Simulation summary

Within LAK ΔSCF on r2SCAN geometries, an O atom (neighbours Ga at 1.90 Å (which has 4 O), Ga at 1.96 Å (3 O), Ga at 1.99 Å (4 O); 2.03 Å from the defect) at an O vacancy (charge 0; the missing O was bonded to 2 Ga and 1 Zn; nearest metals Ga at 1.7 Å, Ga at 1.8 Å, Zn at 1.9 Å, Zn at 2.9 Å and Zn at 3.6 Å) in InGaZnO4 (amorphous, low density, 5.24 g/cm³) (remark: not checked against measurements; a learned potential made the glass) is found to have a ΔBE(O 1s) relative to the O mean in the defect-free film of 0.48 eV.